First-principles data

gaseous Al(Me-amd), name: (N,N'-dimethylacetamidinato)aluminium by ωB97M-V//ωB97X-D3(BJ) → E(cation//cation) − E(cation//neutral) -0.35 eV
gaseous Ir(allyl), name: (allyl)iridium by ωB97M-V//ωB97X-D3(BJ) → E(cation//cation) − E(cation//neutral) -0.09 eV, energy change on structural relaxation of the anion after vertical electron attachment -0.02 eV
gaseous Hf(MeCp)(NMe2)3, name: tris(dimethylamido)(methylcyclopentadienyl)hafnium by ωB97M-V//ωB97X-D3(BJ) → E(cation//cation) − E(cation//neutral) -0.48 eV
gaseous SiH(SiH3)2, name: hydridobis(silyl)silicon by ωB97M-V//ωB97X-D3(BJ) → E(cation//cation) − E(cation//neutral) -0.61 eV, energy change on structural relaxation of the anion after vertical electron attachment -0.73 eV
gaseous PtMe(cod), name: (1,5-cyclooctadiene)(methyl)platinum by ωB97M-V//ωB97X-D3(BJ) → E(cation//cation) − E(cation//neutral) -0.38 eV, anion energy at the rearranged equilibrium geometry minus that at the neutral geometry -0.76 eV
gaseous RhOF, name: fluorooxorhodium by ωB97M-V//ωB97X-D3(BJ) → E(cation//cation) − E(cation//neutral) -0.45 eV, energy change on structural relaxation of the anion after vertical electron attachment -0.14 eV
gaseous CdCl, name: cadmium monochloride by ωB97M-V//ωB97X-D3(BJ) → E(cation//cation) − E(cation//neutral) -0.09 eV, energy change on structural relaxation of the anion after vertical electron attachment -0.24 eV
gaseous Mo(OMe)4, name: tetramethoxomolybdenum by ωB97M-V//ωB97X-D3(BJ) (remark: a ground state's spin is unsure) → E(cation//cation) − E(cation//neutral) -0.56 eV
gaseous Al(allyl)2, name: bis(allyl)aluminium by ωB97M-V//ωB97X-D3(BJ) → E(cation//cation) − E(cation//neutral) -0.95 eV, energy change on structural relaxation of the anion after vertical electron attachment -0.38 eV
gaseous MoCp2Cl2, name: dichlorobis(cyclopentadienyl)molybdenum by ωB97M-V//ωB97X-D3(BJ) → E(cation//cation) − E(cation//neutral) -0.34 eV, E⁻(R$_{anion}$) − E⁻(R$_{neutral}$) for an anion made of weakly interacting fragments -1.44 eV
gaseous ZnCl(OPh), name: chloro(phenoxo)zinc by ωB97M-V//ωB97X-D3(BJ) → E(cation//cation) − E(cation//neutral) -0.29 eV, energy change on structural relaxation of the anion after vertical electron attachment -1.07 eV
gaseous In(O)Me, name: methyloxoindium by ωB97M-V//ωB97X-D3(BJ) → E(cation//cation) − E(cation//neutral) -0.25 eV
gaseous BFBr, name: bromofluoroboron by ωB97M-V//ωB97X-D3(BJ) → E(cation//cation) − E(cation//neutral) -1.56 eV, energy change on structural relaxation of the anion after vertical electron attachment -0.76 eV
gaseous BCl, name: boron monochloride by ωB97M-V//ωB97X-D3(BJ) → E(cation//cation) − E(cation//neutral) -0.23 eV
gaseous Co(CO), name: carbonylcobalt by ωB97M-V//ωB97X-D3(BJ) (remark: spin-contaminated) → E(cation//cation) − E(cation//neutral) -0.31 eV, energy change on structural relaxation of the anion after vertical electron attachment -0.02 eV
gaseous IrCp(CO)(CNMe), name: carbonyl(cyclopentadienyl)(methyl isocyanide)iridium by ωB97M-V//ωB97X-D3(BJ) → E(cation//cation) − E(cation//neutral) -0.31 eV
gaseous GaHF2, name: difluorohydridogallium by ωB97M-V//ωB97X-D3(BJ) → energy of the rearranged cation relative to the cation at the neutral geometry -3.29 eV
gaseous RhMe, name: methylrhodium by ωB97M-V//ωB97X-D3(BJ) (remark: a ground state's spin is unsure) → E(cation//cation) − E(cation//neutral) -0.09 eV, energy change on structural relaxation of the anion after vertical electron attachment 0.00 eV
gaseous C2H5, name: ethyl radical by ωB97M-V//ωB97X-D3(BJ) → E(cation//cation) − E(cation//neutral) -0.45 eV
gaseous Sn(CH2SiMe3)Cl3, name: trichloro(trimethylsilylmethyl)tin by ωB97M-V//ωB97X-D3(BJ) (remark: the ion is at best metastable) → E(cation//cation) − E(cation//neutral) -0.76 eV
gaseous Ta(NEt)Br3, name: tribromo(ethylimido)tantalum by ωB97M-V//ωB97X-D3(BJ) → E(cation//cation) − E(cation//neutral) -0.44 eV, energy change on structural relaxation of the anion after vertical electron attachment -0.40 eV
gaseous Zn(OH)(hfac), name: (hexafluoroacetylacetonato)(hydroxo)zinc by ωB97M-V//ωB97X-D3(BJ) → E(cation//cation) − E(cation//neutral) -0.43 eV, energy change on structural relaxation of the anion after vertical electron attachment -0.45 eV
gaseous RuO2H2, name: dihydridodioxoruthenium by ωB97M-V//ωB97X-D3(BJ) → energy of the rearranged cation relative to the cation at the neutral geometry -1.01 eV, energy change on structural relaxation of the anion after vertical electron attachment -0.46 eV
gaseous MoBr2(CO)4, name: dibromotetracarbonylmolybdenum by ωB97M-V//ωB97X-D3(BJ) → E(cation//cation) − E(cation//neutral) -0.24 eV, energy change on structural relaxation of the anion after vertical electron attachment -0.69 eV